Calculated properties

Within G0W0@HSE06 with spin-orbit coupling, orthorhombic Sr2Ge in #62 is found to have an inversion energy by G0W0 (negative if inverted) of 1.13 eV and a margin of the class by G0W0 of 1.13 eV.

Within G0W0@HSE06 with spin-orbit coupling, Ag2HfTe3 in #12 is found to have an inversion energy by G0W0 (negative if inverted) of 1.19 eV and a margin of the class by G0W0 of 1.19 eV.